Calculated properties

B$_{4}$ScW [Pbam] / HSE / heat of formation -0.62 eV atom⁻¹
Ti7Si4N13 [R-3m] / r²SCAN / heat of formation -1.58 eV atom⁻¹
cubic zinc peroxide / r2SCAN+rVV10 / heat of formation -0.95 eV atom⁻¹; vs expt.: formation enthalpy = -300 kJ/mol
ordered Hf$_{0.75}$Ti$_{0.25}$ [P$\bar{6}$m2] / r²SCAN / heat of formation 0.04 eV atom⁻¹
Ni5MnTi2O12 [R3] / r2SCAN+U / heat of formation -1.88 eV atom⁻¹
GeIrOsP$_{3}$ [Pm] / HSE / heat of formation -0.61 eV atom⁻¹
PdSnTe$_{2}$ [I$\bar{4}$2d] / r2SCAN+rVV10 / heat of formation -0.17 eV atom⁻¹
O$_{4}$TaV [P$\bar{4}$2$_{1}$m] / r2SCAN+U / heat of formation -2.96 eV atom⁻¹